First-principles data

| compound | symmetry | case | theory | remark | result |
|---|---|---|---|---|---|
| the aqueous cleavage of the Si-N bond of SiF3-N(SiH3)2 (a cluster model of silicon nitride) by acid hydrolysis with H3O⁺ | - | no further explicit waters, etchant at 1 mol/L, associative path | LC-ωPBE-D3(BJ)/SMD//B3LYP-D4 | this method missed its lab check; the change with temperature is unreliable; with so few waters the barrier may be far off; ωB97M-V's Si-N barriers are far below those from measured etch rates | log10 of the per-bond transition state theory rate in s⁻¹ at 80 °C in 1 M etchant -2.7; log10 of the per-bond transition state theory rate in s⁻¹ at 160 °C in 1 M etchant -1.0 |
| nickel monoaluminide | Pm-3m, no. 221 | random distribution of Mg on the Al sublattice, 11.8 per 100 lattice sites, or 24% of the Al sites | r²SCAN on PBEsol geometries | - | Fermi-level DOS per atom 0.46 states/(eV atom) |
| ScCl3_ads + H_ads → ScCl2_ads + HCl_ads on the ScSi(010) surface (axes c < a < b) terminated by both Sc and Si | - | - | harmonic transition-state theory on rev-vdW-DF2 | this method missed its lab check on barriers; freeing the products takes more than this barrier; the path's real top is probably higher; only an estimate, as no saddle converged; a reactant or product has no intact minimum | common logarithm of the rate constant of the forward reaction in s⁻¹ per site, at 200 °C and unit coverages -19.1; common logarithm of the rate constant of the forward reaction in s⁻¹ per site, at 300 °C and unit coverages -13.1; common logarithm of the rate constant of the forward reaction in s⁻¹ per site, at 400 °C and unit coverages -8.9 |
| wurtzite gallium mononitride | - | Si_{Ga}-Cd_{Ga} pair, charge +1, spin 1/2, about C1 symmetry, nucleus: N with 3 Ga at 1.90 to 1.93 Å and 1 Cd at 2.13 Å, 3.53 Å from the atom with the most spin | PBEsol on HSE06 geometries | - | isotropic part of the nitrogen-14 hyperfine tensor 1.37 MHz; ¹⁴N dipolar HFCC A_dip (A∥ = A_iso + 2A_dip) 3.12 MHz; e²Qq/h (¹⁴N) 0.57 MHz; atomic spin population (Voronoi partitioning) 0.062 electrons |
| clean TiN(100) | - | Mo atom (bonded to O and 4 Cl, and to N of the surface) of intact adsorbed MoOCl4, coverage 0.86 per nm² | RPBE ΔSCF on r²SCAN+rVV10 geometries | not checked against measurements; partly dissociated, with a bond stretched by over 18%; may be in another magnetic state; less sure for a transition metal in a compound | ΔBE(Mo 3d5/2) vs. Mo bonded to O and 4 Cl in MoOCl4(g) (adsorbate-free surface work function added) -8.37 eV |
| bare tetragonal SrTiO3(001), TiO2-ended | - | ordered monolayer of the thiol C18H38S (R-SH → RS* + H*, R = octadecyl, H* on a surface anion), 4.95 molecules per nm², 3 per cell | optB88-vdW on rev-vdW-DF2 geometries | this kind of calculation missed its lab check; such changes were mostly too negative; protons moved, so the layer isn't quite the equation's product | change in work function after coating, taken as the vacuum-level step with band bending neglected -0.28 eV |
| clean CuO(111) | - | top Cu atom (originally bonded to 3 O) carrying 1 Me2amd (the surface has 1 H on its O atoms; Me2amd = N,N'-dimethylacetamidinate), 1.39 nm² cell | r²SCAN+rVV10 | r2SCAN+rVV10 distorts this crystal's cell | Bader atomic charge of Cu 1.08 e; total Bader charge of the ligands -0.44 e; outward shift of the Cu atom 0.12 Å; shortest Cu–surface bond length 1.92 Å; number of bonds still linking the Cu atom to the surface 3 |
| amorphous In-Ga-O with In:Ga = 1:5 | - | O atom (neighbours Ga at 1.85 Å (which has 5 O), Ga at 1.87 Å (4 O), Ga at 1.98 Å (5 O)), defect-free, quenched sample 5, 1 eV broadening, energy scale calibrated to ZnO's measured peak | r²SCAN with half a core hole | such values missed their lab check; a learned potential made the glass | O K-edge absorption onset at a cross section of 0.25 Mb 532.69 eV; centroid energy of the O K-edge absorption spectrum between 528 and 548 eV 539.51 eV; energy position of peak 1 of 2 in the O K-edge X-ray absorption near-edge structure 535.3 eV; O K-edge NEXAFS peak energy (2nd peak out of 2) 541.2 eV |
| monoclinic hafnium dioxide | P21/c, no. 14 | H_{i}-W_{Hf} pair, net spin 1 μB at charge +2 and 2 μB at charge +1, in a metastable form at charge +1 | DD-r²SCAN | the pair isn't bound at some charges; the host also self-traps holes; such values missed their lab check | spectral width of the emission at T = 0 K (h⁺ capture, initial q = +1) 0.55 eV |
| amorphous In-Ga-Zn oxide (In:Ga:Zn = 3:1:1) | - | In atom (bonded to 5 O; 2.97 Å from the defect) at an O vacancy with one H 3.9 Å away (charge +1; as H on metal; the missing O was bonded to 1 In and 3 Zn; the metals nearest to the vacant site are Zn at 2.0 Å, Zn at 2.1 Å, Zn at 2.4 Å, In at 2.5 Å and In at 3.0 Å) | r2SCAN | not checked against measurements; a learned potential made the glass; without the cell's charged background, about 0.2 eV higher per unit of positive charge; with the core hole its sign may differ | In 1s binding energy shift in the initial-state approximation, relative to the In mean in the pristine film 0.06 eV; In 1s binding energy shift in the initial-state approximation, relative to the same atom without the defect 0.24 eV |
| a-TiSi2O6 | - | one N2 molecule, at one cell's bottleneck, in a ring of 3 Ti, 3 Si and 6 O atoms, centred 2.08 Å from the nearest atom of the undisturbed glass, closest contact N to O 2.59 Å, at the transition state | r²SCAN+rVV10 | a learned potential made the glass | highest harmonic frequency of the guest (host atoms fixed) 2480 cm⁻¹; harmonic wavenumber ν̃ of the 2nd highest guest mode in a rigid glass matrix 280 cm⁻¹; 3rd highest harmonic normal-mode frequency of the gas species with the glass network fixed 260 cm⁻¹; 4th highest harmonic vibrational wavenumber of the guest in the rigid glass 210 cm⁻¹; 5th highest harmonic vibrational wavenumber of the guest in the rigid glass 200 cm⁻¹ |
| amorphous 1:1:4 indium-gallium-zinc oxide | - | O atom (bonded to 1 In and 3 Zn at 1.92 to 2.27 Å), defect-free, quenched sample 5 | r2SCAN | such values missed their lab check; a learned potential made the glass | ¹⁷O quadrupolar coupling constant C_Q -2.53 MHz; asymmetry parameter of the nuclear quadrupole interaction 0.70 |
| tantalum(III) nitride | P-62m, no. 189 | In_{N}, rich limits set by the pure elements or spontaneous vacancies, ignoring other compounds | r2SCAN | not checked against measurements; may not be converged with the cell's size | In impurity formation energy in the Ta-rich limit, referenced to bulk In 9.44 eV; In impurity formation energy in the N-rich limit, referenced to bulk In 12.14 eV |
| polar o-ZrO2 (Pca21) with 12.5% Al on the cation sublattice, 3.12% compensating vacancies on the O sublattice and sequential dopant filling of neighboring cation planes normal to the a axis | - | stress-free, Zr28Al4O62 cell, uniform polarization reversal with oxygen crossing the cation planes, through Pbcm | HSE06 on r²SCAN+rVV10 geometries | not checked against measurements; the polar phase is strongly distorted | switching barrier E_b 221.5 meV per formula unit |
| amorphous 2:3:1 indium-gallium-zinc oxide | - | O atom (bonded to 1 In, 2 Ga and 1 Zn; to 1 In and 2 Ga without the defect; 3.64 Å from the defect) at an O vacancy (charge +2; the missing O was bonded to 2 Ga and 1 Zn; nearest metals Ga at 2.0 Å, Zn at 2.1 Å, Zn at 2.7 Å, Ga at 3.2 Å and Ga at 3.2 Å) | r2SCAN | such values missed their lab check; a learned potential made the glass; includes a lasting rearrangement of the glass | ¹⁷O quadrupolar coupling constant C_Q 3.45 MHz; asymmetry parameter of the nuclear quadrupole interaction 0.58 |
| rock salt Al0.75Sc0.25N with As on 2.08% of the anion sites | - | stress-free, one quasi-random Al36Sc12N47As cell | PBEsol | the same calculation in r2SCAN+rVV10 missed its lab check | total energy relative to the wurtzite structure 138.9 meV per formula unit |